Calculated properties

At the SCAN level, Co2Al3Ga (#224) (remark: doubtful: it includes the strain energy of another functional's geometry) shows an enthalpy of formation of -0.26 eV atom⁻¹.
At the PET-OMat-S (machine-learned potential) level, ZrTiTe6 (#2) (remark: doubtful: it includes the strain energy of another functional's geometry) shows an enthalpy of formation of -0.60 eV atom⁻¹.
At the rVV10 level, RuCo4Cu9 (#187) (remark: doubtful: it includes the strain energy of another functional's geometry) shows an enthalpy of formation of 0.18 eV atom⁻¹.
According to DFT (LDA), Ir3Zn7 (#12) (remark: doubtful: it includes the strain energy of another functional's geometry) has an enthalpy of formation of -0.24 eV atom⁻¹.